First-principles data

At the r²SCAN molecular dynamics level, one impact of a neutral 25 eV Ar atom on (0001) face of α-quartz SiO₂ bearing 9.7 geminal Si–OH per nm², after 2.8 HCl per nm² were added (incident along the normal, aimed at a point 0.1 Å from the highest Si atom, on a line that passes 1.83 Å from H 1.2 Å above the top and 1.46 Å from H 0.7 Å above the top, slab at 0 K, depths below the host's highest atom, negative above it) (remark: the total energy wasn't well conserved; one trajectory, not a mean) shows a kinetic energy of the target slab 1.2 fs into the simulation of 0.00 eV, a kinetic energy of the target slab 7.1 fs into the simulation of 0.00 eV, a kinetic energy of the target slab 13 fs into the simulation of 0.00 eV, a kinetic energy of the target slab 19 fs into the simulation of 0.03 eV, a kinetic energy of the target slab 25 fs into the simulation of 0.15 eV and a kinetic energy of the target slab 31.1 fs into the simulation of 0.48 eV.

At the r²SCAN molecular dynamics level, one impact of a neutral 5 eV Cl atom on pristine copper (111) surface (incident along the normal, on a line that passes 0.71 Å from Cu at the top and 1.90 Å from Cu at the top, slab at 0 K, depths below the host's highest atom, negative above it) (remark: the total energy wasn't well conserved; one trajectory, not a mean) shows a kinetic energy of the target slab 1.3 fs into the simulation of 0.00 eV, a kinetic energy of the target slab 11.4 fs into the simulation of 0.01 eV, a kinetic energy of the target slab 21 fs into the simulation of 0.02 eV, a kinetic energy of the target slab 31.9 fs into the simulation of 1.18 eV, a kinetic energy of the target slab 34.1 fs into the simulation of 2.21 eV and a kinetic energy of the target slab 53.8 fs into the simulation of 3.29 eV.

According to r²SCAN molecular dynamics, one impact of a neutral 25 eV Ar atom on fluorinated monoclinic HfO2(-111), with 18.3 F per nm², after adding 6.1 HF per nm² (incident along the normal, on a line that passes 1.12 Å from H 2.2 Å below the top and 0.58 Å from O 2.9 Å below the top, slab at 0 K, depths below the host's highest atom, negative above it) (remark: the total energy wasn't well conserved; one trajectory, not a mean) has a kinetic energy of the target slab 36.7 fs into the simulation of 0.04 eV, a kinetic energy of the target slab 42.7 fs into the simulation of 0.57 eV, a kinetic energy of the target slab 48.3 fs into the simulation of 5.12 eV, a kinetic energy of the target slab 81.4 fs into the simulation of 10.71 eV, a kinetic energy of the target slab 158.7 fs into the simulation of 7.18 eV and a kinetic energy of the target slab 224.4 fs into the simulation of 9.45 eV.

According to r²SCAN molecular dynamics, one impact of a neutral 25 eV Ar atom on clean β-Si₃N₄ (0001) surface after reconstruction (incident along the normal, on a line that passes 1.78 Å from N 0.8 Å below the top and 0.46 Å from Si 1.9 Å below the top, slab at 0 K, depths below the host's highest atom, negative above it) (remark: one trajectory, not a mean) has a kinetic energy of the target slab 171 fs into the simulation of 5.48 eV.

According to r²SCAN molecular dynamics, one impact of a neutral 50 eV Ne atom on bare Si(100), with buckled dimers (p(2×2)) (incident along the normal, aimed at a point 0.1 Å from the highest Si atom, on a line that passes 0.10 Å from Si at the top and 1.82 Å from Si 1.4 Å below the top, slab at 0 K, depths below the host's highest atom, negative above it) (remark: the pseudopotentials make the closest collision's repulsion too low; one trajectory, not a mean) has a kinetic energy of the target slab 0.6 fs into the simulation of 0.00 eV, a kinetic energy of the target slab 3.6 fs into the simulation of 0.00 eV, a kinetic energy of the target slab 6.6 fs into the simulation of 0.01 eV, a kinetic energy of the target slab 9.6 fs into the simulation of 0.28 eV, a kinetic energy of the target slab 13.3 fs into the simulation of 16.54 eV and a kinetic energy of the target slab 16.6 fs into the simulation of 42.07 eV.

At the r²SCAN molecular dynamics level, one impact of a neutral 35 eV Ar atom on clean (100) surface of Si₀.₅Ge₀.₅ with a p(2×2) arrangement of buckled dimers (incident along the normal, aimed at a point 0.1 Å from the highest Si atom, on a line that passes 0.10 Å from Si 0.9 Å below the top and 1.97 Å from Ge 3.1 Å below the top, slab at 0 K, depths below the host's highest atom, negative above it) (remark: one trajectory, not a mean) shows a kinetic energy of the target slab 1 fs into the simulation of 0.00 eV, a kinetic energy of the target slab 6 fs into the simulation of 0.00 eV, a kinetic energy of the target slab 11 fs into the simulation of 0.00 eV, a kinetic energy of the target slab 16.1 fs into the simulation of 0.03 eV, a kinetic energy of the target slab 21.7 fs into the simulation of 2.61 eV and a kinetic energy of the target slab 23 fs into the simulation of 6.41 eV.